Computed values

Within non-SCC DFTB (tight binding), 15R-SiC (R3m) (+1.6% biaxial strain in the (11-20) plane) is found to have an energy relative to the unstrained cell of 7.709 meV/atom and a mean in-plane stress, positive in tension of 6.800 GPa. lead diselenide (PbSe2) (Pa-3, #205) (-1.2% (111) biaxial strain) was studied in GFN1-xTB (tight binding), where its energy relative to the unstrained cell equals 1.760 meV/atom and its mean in-plane stress, positive in tension equals -0.831 GPa. 2H-silver (biaxially strained by +2% in the (11-20) plane, cell otherwise fixed) was studied in PET-OMat-S (machine-learned potential), where its energy relative to the unstrained cell equals 8.029 meV/atom and its mean in-plane stress, positive in tension equals 3.319 GPa. Within PET-OMat-S (machine-learned potential), RuNb5 (P4/mmm, #123) (uniaxially strained by +0.8% along [100]) is found to have an energy relative to the unstrained cell of 0.590 meV/atom and a uniaxial stress, positive in tension of 1.332 GPa. HfSeH2 (Pmn2_1, #31) (uniaxially strained by +1% along [100]) was studied in DFT (r2SCAN), where its energy relative to the unstrained cell equals 0.801 meV/atom and its uniaxial stress, positive in tension equals 2.128 GPa. Within DFT (r2SCAN), ordered Sc0.25Ga0.5Al0.25N (Cmmm, #65) (+2% (010) biaxial strain) is found to have an energy relative to the unstrained cell of 8.228 meV/atom and a mean in-plane stress, positive in tension of 6.663 GPa. Within MACE-MPA-0+D3(BJ) (machine-learned potential), OsThH6 (R-3m, #166) (+3% (10-10) biaxial strain) is found to have an energy relative to the unstrained cell of 10.51 meV/atom and a mean in-plane stress, positive in tension of 6.193 GPa. ZnMg2O3 (Cc, #9) (-1.2% (001) biaxial strain) was studied in DFT (r2SCAN), where its energy relative to the unstrained cell equals 2.864 meV/atom and its mean in-plane stress, positive in tension equals -3.271 GPa. Within MS2, rock-salt GaN (Fm-3m) (-2% biaxial strain in the (111) plane) is found to have an energy relative to the unstrained cell of 15.90 meV/atom and a mean in-plane stress, positive in tension of -13.37 GPa. Within PET-OMAD-S (machine-learned potential), YPtSb (F-43m) (-2.25% uniaxial strain along [111]) is found to have an energy relative to the unstrained cell of 5.222 meV/atom and a uniaxial stress, positive in tension of -3.219 GPa. AlGa3P2Sb2 (C2) (-1% biaxial strain in the (100) plane) was studied in DFT-LDA, where its energy relative to the unstrained cell equals 1.696 meV/atom and its mean in-plane stress, positive in tension equals -1.175 GPa. Cu3N (Pm-3m) (+3% uniaxial strain along [111], other dimensions held) was studied in DFT (r2SCAN), where its energy relative to the unstrained cell equals 5.676 meV/atom and its uniaxial stress, positive in tension equals 4.369 GPa. Within SevenNet-l3i5 (machine-learned potential), rhombohedral KNbO3 (R3m) (+3% shear strain between [11-20] and [1-100]) is found to have an energy relative to the unstrained cell of 2.134 meV/atom and a shear stress of 1.671 GPa. ZrSe2I2 (C2/m, #12) (+1% (001) biaxial strain) was studied in rVV10, where its energy relative to the unstrained cell equals 1.307 meV/atom and its mean in-plane stress, positive in tension equals 0.628 GPa. Within DFT (PBEsol), strontium zinc oxide (SrZnO2) (R-3m, #166) (-1% (10-10) biaxial strain) is found to have an energy relative to the unstrained cell of 1.630 meV/atom and a mean in-plane stress, positive in tension of -1.420 GPa. BaCdOPo (P63mc) (+1.5% biaxial strain in the (10-10) plane) was studied in vdW-DF2, where its energy relative to the unstrained cell equals 2.392 meV/atom and its mean in-plane stress, positive in tension equals 0.784 GPa. Cs3TeO4F (P-43m) (+3% biaxial strain in the (111) plane, other dimensions held) was studied in SevenNet-l3i5+D3(BJ) (machine-learned potential), where its energy relative to the unstrained cell equals 7.390 meV/atom and its mean in-plane stress, positive in tension equals 1.335 GPa. Within MS-PBEl, Rb2TeO2F4 (I4/m, #87) (uniaxially strained by -2.4% along [001]) is found to have an energy relative to the unstrained cell of 0.930 meV/atom and a uniaxial stress, positive in tension of -0.374 GPa. Within DFT (PBEsol), anatase titanium dioxide (I4_1/amd, #141) (-1.6% (001) biaxial strain) is found to have an energy relative to the unstrained cell of 5.111 meV/atom and a mean in-plane stress, positive in tension of -4.337 GPa. infinite-layer NiLaO2 (biaxially strained by -2.4% in the (001) plane, cell otherwise fixed) was studied in hybrid DFT (HSE06) (remark: doubtful), where its energy relative to the unstrained cell equals 21.48 meV/atom and its mean in-plane stress, positive in tension equals -11.30 GPa. ordered BeSe0.5Te0.5 (I-42d, #122) (biaxially strained by +2.25% in the (100) plane, cell otherwise fixed) was studied in GFN1-xTB (tight binding), where its energy relative to the unstrained cell equals 11.54 meV/atom and its mean in-plane stress, positive in tension equals 4.066 GPa. Cu3SbS4 (P-43m, #215) (uniaxially strained by -1.2% along [111]) was studied in hybrid DFT (HSE06), where its energy relative to the unstrained cell equals 0.943 meV/atom and its uniaxial stress, positive in tension equals -1.267 GPa. Within DFT (PBEsol), AuNaRb3ICl2 (Pm, #6) ([100]–[010] shear strain: +1.5%) is found to have an energy relative to the unstrained cell of 0.148 meV/atom and a shear stress of 0.088 GPa. Ni4PtMn (Cmmm, #65) (+1.5% axial strain along [100] at fixed cross-section) was studied in SevenNet-l3i5 (machine-learned potential), where its energy relative to the unstrained cell equals 2.116 meV/atom and its uniaxial stress, positive in tension equals 3.737 GPa.